DFT results

calcium cyanamide in R-3m, under biaxial strain of +1.6% in the (0001) plane, other dimensions fixed by HSE06@PBE => theoretical band gap Eg 4.70 eV
B3 beryllium telluride, under uniaxial strain of -1% in the [111] direction by PW91 => theoretical band gap Eg 1.96 eV [expt.: unstrained BeTe (zinc blende, F-43m): band gap = 2.8 eV (300 K, indirect, optical reflection)]
cubic potassium antimonide by PBEsol => theoretical band gap Eg 0.89 eV [expt.: band gap = 1.4 eV (cubic, p-type)]
galena (lead sulfide), (001)-plane biaxial strain: +1.2% by GW (G0W0@PBE) => theoretical band gap Eg 0.83 eV [expt.: unstrained PbS (galena, Fm-3m): band gap = 0.4 eV]
wurtzite aluminum nitride, under uniaxial strain of -1.5% in the [1-100] direction by HSE06@PBE => theoretical band gap Eg 5.65 eV [expt.: unstrained AlN (2H, P63mc): band gap = 6.2 eV (direct)]
MgHgSe2 in P3m1 by PBEsol => theoretical band gap Eg 0.25 eV
T2-MgAl2C2 in P-3m1 by GW (G0W0@LDA) => theoretical band gap Eg 2.44 eV
ScAlGaN3 in P3m1 by PBE => theoretical band gap Eg 1.37 eV
Ga2AlBN4 in P-42m, (001)-plane biaxial strain: +2.25% by r2SCAN+D4 => theoretical band gap Eg 3.28 eV
rutile tin dioxide in P42/mnm, (001)-plane biaxial strain: -1.5% by mBJ => theoretical band gap Eg 3.03 eV [expt.: unstrained SnO2 (P42/mnm): band gap = 3.5 eV (approximate)]
BaPb2P2 in P-3m1 by PBEsol+SOC => theoretical band gap Eg 0.00 eV
2H-SiC in P63mc by HSE06@PBE => theoretical band gap Eg 3.20 eV [expt.: band gap = 3.3 eV (2H, indirect)]
Nb2W2C3 in I4/mmm by PBE => theoretical band gap Eg 0.00 eV
SrGaGeH in P3m1 by PW91 => theoretical band gap Eg 0.50 eV
NaN3 in R-3m, at 3 GPa by HSE06@PBE => theoretical band gap Eg 5.13 eV
PtCuAl in P3m1 by r2SCAN => theoretical band gap Eg 0.00 eV